| Formula | Symmetry | Theory | Result |
|---|---|---|---|
| BaNiGe2 | Cmcm | r²SCAN | density of states N(E) averaged over approximately EF ± 0.2 eV 0.601 states/eV per atom; arithmetic mean of the Voigt and Reuss shear moduli 35.98 GPa; modulus of elasticity (Hill average) 91.90 GPa; Poisson's ratio (Voigt–Reuss–Hill average) 0.277; longitudinal sound velocity vl (polycrystalline) 4.233 km s⁻¹; shear sound speed (polycrystalline) 2.351 km s⁻¹ |
| ZrNi2Si2 | I4/mmm | LDA | density of states N(E) averaged over approximately EF ± 0.2 eV 0.573 states/eV per atom |